## Sc3Ag4Ge2Si2 in Immm, orthorhombic
r²SCAN results
energy of formation: -0.4 eV/atom

## AgSn2Bi in P4/mmm, tetragonal
r2SCAN+rVV10 results
energy of formation: 0.2 eV/atom

## YMg3Ag4 in P4/mmm
r²SCAN results
energy of formation: -0.2 eV/atom

## B2 TaMo
r²SCAN results
energy of formation: -0.2 eV/atom

## Ag4SiP8 in I41/a, tetragonal
r²SCAN results
energy of formation: -0.1 eV/atom

## V4W3Ru2 in P-3m1, trigonal
r²SCAN results
energy of formation: -0.2 eV/atom

## TlThF5 in P21/c, monoclinic
r²SCAN results
energy of formation: -3.8 eV/atom

## LaMnC2 in Amm2, orthorhombic
r²SCAN results
energy of formation: -0.3 eV/atom

## Ti2Fe2RuIrGa2 in P-4m2
r²SCAN results
energy of formation: -0.5 eV/atom

## CsAlCr2O8 in C2/m, monoclinic
r²SCAN results
energy of formation: -2.2 eV/atom

## CdGaCl4 in P-1, triclinic
r2SCAN+rVV10 results
energy of formation: -1.3 eV/atom

## ScTi5 in P-62m, hexagonal
r²SCAN results
energy of formation: 0.0 eV/atom

## (SF3)(BF4) in Pnma
r2SCAN+rVV10 results
energy of formation: -2.4 eV/atom
experimental value: (SF3)(BF4) (phase not stated): formation enthalpy = -2025 kJ/mol (298 K)

## YPtZnGe2 in I-4m2, tetragonal
r²SCAN results
energy of formation: -0.7 eV/atom

## CsNaRuCl6 in C2, monoclinic
r2SCAN+rVV10 results
energy of formation: -1.4 eV/atom

## K4IrO6 in R-3c, rhombohedral
r²SCAN results
energy of formation: -1.3 eV/atom